DFT results

* Si (silicon), As–Pt defect pair (As_Si–Pt_Si), charge -1, spin 1, about C3v symmetry, nucleus: Si with 4 Si at 2.36 Å, 7.69 Å from the atom with the most spin, mean of 6 alike: HSE06 hybrid DFT (remark: the ground state is unsure; sensitive to the k-mesh; rough, as it's sensitive to the k-mesh; the isotropic part lacks core polarization) ²⁹Si isotropic hyperfine coupling constant -4.27 MHz, ²⁹Si anisotropic HFCC A_aniso (A∥ = A_iso + 2A_aniso) -0.80 MHz